DFT results

MoRe2Se2Te4 (P3m1, No. 156)
functional: rVV10
computed energy gap: 0.00 eV

AlGaAu2Y (P4/nmm, No. 129), (001)-plane biaxial strain: +0.8%
functional: DFT-PBEsol
computed energy gap: 0.00 eV

SiGeO4 (Cmmm, No. 65)
functional: DFT-r2SCAN
computed energy gap: 3.97 eV

VGaMn3Se8 (R3m, No. 160), +1% biaxial strain parallel to (0001), zero out-of-plane strain
functional: DFT-HSE06
remark: doubtful
computed energy gap: 0.00 eV